{"compound": "SrLu2TiO6", "space_group": "P21", "method": "r²SCAN", "total magnetic moment per atom [μ_B/atom]": 0.00}